Computed values

[DFT (r2SCAN)] DyAl3(BO3)4 (space group R32), at 600 K: frequency below which heat is carried (50%) = 126 cm-1, frequency below which heat is carried (90%) = 347 cm-1
[r2SCAN+U] monoclinic Bi2 Co1 O6 Pd1 (space group No. 14): volume = 12.3 Å³/atom
[r2SCAN+rVV10 and r2SCAN] monoclinic P6 S18 Zn4 (space group No. 12): electron Frohlich coupling = 1.47, electron polaron binding = 59 meV, hole Frohlich coupling = 1.40, hole polaron binding = 56 meV, hole polaron mass = 2.3 m_e, mean longitudinal polar phonon = 39 meV
[r2SCAN+U] MgFeSn2O6 (space group P1), at 600 K: lattice thermal conductivity = 4.3 W/(m K), isotopically pure lattice thermal conductivity = 4.3 W/(m K), lattice thermal conductivity in 100 nm grains = 3.1 W/(m K), lattice thermal diffusivity = 1.3 mm²/s, isochoric heat capacity = 3.34 MJ/(m³ K), heat capacity weighted anharmonic linewidth percent of frequency = 3.7